Calculated properties

In4NP2Sb (No. 156) (P3m1 atomic arrangement with 30% mixed pairs) was studied in GGA-PBEsol, where its density of states within about 0.4 eV of the Fermi level equals 0.135 states/eV per atom and its energy relative to the P3m1 order with 40% unlike pairs equals 1.222 meV/atom.
Within MEAM (force field), Fe3Mn13 (No. 38) (under biaxial strain of -2.4% in the (100) plane) is found to have an energy relative to the unstrained cell of 5.961 meV/atom and a mean in-plane stress, positive in tension of -3.426 GPa.
Within HISS, TiNbCo2Cu (Cmmm) is found to have a density of states within about 0.4 eV of the Fermi level of 0.473 states/eV per atom.
Within PET-OMat-S (machine-learned potential), Al2Ir4WMo (No. 123) is found to have an elastic constant C44 of 179.7 GPa, a Poisson's ratio (Hill average) of 0.256, a longitudinal speed of sound in a polycrystal of 5.454 km/s, a transverse speed of sound in a polycrystal of 3.123 km/s and an elastic Debye temperature of 424.6 K.